First-principles data

r²SCAN gives Pb3ZrTi2O9 (Pmm2, #25) (biaxial ε∥ = +1%, (100) plane) a longest distance from Pb to its first shell of neighbours of 2.915 Å and a strain normal to the (100) plane of -0.755 %. r²SCAN gives orthorhombic barium metaplumbate (uniaxial strain ∥ [100]: +1%) a longest distance from Pb to its first shell of neighbours of 2.184 Å and a mean transverse strain of -0.240 %. GGA-PBE predicts that ordered PbZr0.5Ti0.5O3 (Pmm2, #25) (biaxial ε∥ = +1.2%, (001) plane) has a longest distance from Pb to its first shell of neighbours of 2.961 Å and a strain normal to the (001) plane of -2.776 %. GGA-PBE gives Sr4Cd4Pb3Te3 (Cm, #8) (biaxial ε∥ = -3%, (001) plane) a longest distance from Pb to its first shell of neighbours of 3.165 Å and a strain normal to the (001) plane of 3.123 %.